DFT results

hexagonal La₂NiCuGe₂ (P6̄m2) ((0001) plane strained biaxially by +1%) was studied in PBEsol, where its density of states within about 0.2 eV of the Fermi level equals 0.795 states/eV per atom and its mean in-plane stress, positive in tension equals 1.443 GPa.
trigonal Co₃Pd₂ (P3̄m1) was studied in BEEF-vdW, where its density of states within about 0.2 eV of the Fermi level equals 0.998 states/eV per atom, its spin polarisation near the Fermi level equals -45.68 % and its largest spin moment on one atom equals 1.805 μB.
Within r2SCAN+rVV10, monoclinic Y₂Ge₃Si₂ (C2/m) is found to have a density of states within about 0.2 eV of the Fermi level of 0.253 states/eV per atom.
Within HSEsol, Au5Ag (P-62m) is found to have a density of states within about 0.2 eV of the Fermi level of 0.230 states/eV per atom.
Within r2SCAN, tetragonal Np₂Rh₂Sn (P4/mbm) (+3% [001] uniaxial strain, lateral dimensions fixed) is found to have a density of states within about 0.2 eV of the Fermi level of 0.917 states/eV per atom, a spin polarisation near the Fermi level of 49.97 %, a largest spin moment on one atom of 3.390 μB, an energy relative to the unstrained cell of 8.178 meV/atom and a uniaxial stress, positive in tension of 4.140 GPa.
Within rSCAN, Re3S4Se2 (P3m1) is found to have a density of states within about 0.2 eV of the Fermi level of 0.905 states/eV per atom.
Au4InSb3 (Cmmm) (+1.5% biaxial strain in the (010) plane) was studied in BEEF-vdW, where its density of states within about 0.2 eV of the Fermi level equals 0.497 states/eV per atom, its energy relative to the unstrained cell equals 4.136 meV/atom and its mean in-plane stress, positive in tension equals 1.790 GPa.
orthorhombic Hf₂Ti₂In (Pmmm) (+2% (001) biaxial strain, out-of-plane dimension fixed) was studied in r2SCAN, where its density of states within about 0.2 eV of the Fermi level equals 0.965 states/eV per atom and its mean in-plane stress, positive in tension equals 4.640 GPa.
orthorhombic ScPb (Pnma) was studied in r2SCAN, where its density of states within about 0.2 eV of the Fermi level equals 0.610 states/eV per atom, its shear modulus (Hill average) equals 25.20 GPa, its Young's modulus (Hill average) equals 67.12 GPa, its Poisson's ratio (Hill average) equals 0.332, its longitudinal speed of sound in a polycrystal equals 3.474 km/s and its transverse speed of sound in a polycrystal equals 1.743 km/s.
Within PBEsol, inverse Heusler Ti₂FeGa (F4̄3m) is found to have a density of states within about 0.2 eV of the Fermi level of 1.635 states/eV per atom, a mean Fermi velocity of 1.538 10⁵ m/s, a shear modulus (Hill average) of 26.10 GPa, a Young's modulus (Hill average) of 74.31 GPa, an elastic constant C11 of 172.8 GPa and an elastic constant C12 of 156.1 GPa.
monoclinic Pd₂NiSi₄ (C2/m) ([100] axis strained uniaxially by -1.6%) was studied in LDA, where its density of states within about 0.2 eV of the Fermi level equals 0.341 states/eV per atom.
Within optB86b-vdW, Y3Fe2B2N3 (I4/mmm) (spins ferromagnetic) is found to have a density of states within about 0.2 eV of the Fermi level of 0.263 states/eV per atom, a spin polarisation near the Fermi level of -29.31 % and a largest spin moment on one atom of 1.367 μB.
Within LDA, tetragonal Mg₄Sc₅Ni (P4/mmm) (+2% [001] uniaxial strain, lateral dimensions fixed) is found to have a density of states within about 0.2 eV of the Fermi level of 1.041 states/eV per atom, an energy relative to the unstrained cell of 1.791 meV/atom and a uniaxial stress, positive in tension of 1.357 GPa.
Within HSE06, monoclinic Ca₂PdIr₃Ge₂P₂ (C2) is found to have a density of states within about 0.2 eV of the Fermi level of 0.310 states/eV per atom.
rhombohedral TaWCo₃Cu (R3m) was studied in AM05 (remark: doubtful: the result may owe much to the strain of another method's geometry), where its density of states within about 0.2 eV of the Fermi level equals 1.640 states/eV per atom, its spin polarisation near the Fermi level equals -18.31 % and its largest spin moment on one atom equals 0.495 μB.
La3Li2Sn2 (Immm) was studied in AM05, where its density of states within about 0.2 eV of the Fermi level equals 1.020 states/eV per atom.
Within r2SCAN, tetragonal SrAg₂Si₂ (I4/mmm) is found to have a density of states within about 0.2 eV of the Fermi level of 0.286 states/eV per atom.
tetragonal Lu₃PtAu₂ (P4/mmm) was studied in r2SCAN, where its density of states within about 0.2 eV of the Fermi level equals 0.512 states/eV per atom.
A15 Cr₃Ir ((001) plane strained biaxially by +1.5%) was studied in r2SCAN, where its density of states within about 0.2 eV of the Fermi level equals 1.472 states/eV per atom and its energy relative to the unstrained cell equals 8.419 meV/atom.
cubic NbCoCu₄ (F4̄3m) (+3% (001) biaxial strain, out-of-plane dimension fixed) was studied in PBEsol (remark: doubtful: the average over energy may be far from the value at the Fermi level itself, and can even change the other way), where its density of states within about 0.2 eV of the Fermi level equals 0.436 states/eV per atom.
Within LDA, ZrMoSnSe6 (P3m1) is found to have a density of states within about 0.2 eV of the Fermi level of 0.284 states/eV per atom.
Within M06-SX, orthorhombic NbWB₂ (Amm2) is found to have a density of states within about 0.2 eV of the Fermi level of 0.265 states/eV per atom and a mean Fermi velocity of 8.276 10⁵ m/s.
Within r2SCAN, Nb3In (Pm-3n) (+1% biaxial strain in the (001) plane) is found to have a density of states within about 0.2 eV of the Fermi level of 1.474 states/eV per atom, an energy relative to the unstrained cell of 2.397 meV/atom and a mean in-plane stress, positive in tension of 2.279 GPa.
trigonal PdAuSb₂ (P3̄m1) (P = 2 GPa) was studied in WC, where its density of states within about 0.2 eV of the Fermi level equals 0.418 states/eV per atom, its mean Fermi velocity equals 7.559 10⁵ m/s, its shear modulus (Hill average) equals 20.40 GPa, its Young's modulus (Hill average) equals 57.73 GPa, its elastic constant C11 equals 136.1 GPa and its elastic constant C12 equals 116.7 GPa.